Computed values

compound	method	remark	hole barrier [eV]
MgPt on amorphous Al2O3	r2SCAN with HSE06 band edges	a learned potential made the glass; doubtful	4.58
amorphous Ga$_2$Ge$_2$O$_7$ in contact with GaN	r2SCAN with hybrid band edges	a learned potential made the glass	1.49
Mo$_3$W electrode on amorphous SiO$_2$	r2SCAN with HSE06 band edges	a learned potential made the glass; doubtful	5.28
Ru$_3$Ta electrode on amorphous ZrO$_2$	r2SCAN with HSE06 band edges	a learned potential made the glass; doubtful	3.61
Hf3Ni on amorphous HfSiO4	r2SCAN with HSE06 band edges	a learned potential made the glass; doubtful	4.77
CoNb on amorphous SiO2	r2SCAN with HSE06 band edges	a learned potential made the glass; doubtful	5.37
IrRu electrode on amorphous Al$_2$O$_3$	r2SCAN with HSE06 band edges	a learned potential made the glass; doubtful	3.83
HfPt electrode on amorphous SiO$_2$	r2SCAN with HSE06 band edges	a learned potential made the glass; doubtful	5.23
AlZr electrode on amorphous SiO$_2$	r2SCAN with HSE06 band edges	a learned potential made the glass; doubtful	5.44
Sn$_3$Al electrode on amorphous Al$_2$O$_3$	r2SCAN with HSE06 band edges	a learned potential made the glass; doubtful	4.27
NiTi electrode on amorphous ZrO$_2$	r2SCAN with HSE06 band edges	a learned potential made the glass; doubtful	4.05
amorphous GeO2 on GaN	r2SCAN with hybrid band edges	a learned potential made the glass	2.41